crystal & symmetry & functional & ΔHf [eV per atom] \\
\hline
TaPt2S3Se3 & Cm & r2SCAN+D3(BJ) & -0.62 \\